Simulation summary

HSE06 run on Co2RhIr5Zr8 in Cm (remark: doubtful: it includes the strain energy of another functional's geometry) finished: formation energy referenced to the Pm phases of Zr4Rh3Co and Zr4Ir3Co = -7.503 meV/atom